First-principles data

PdPtLa2 (Fm-3m, cubic)
functional: OFR2
volume per atom: 23.7 Å³/atom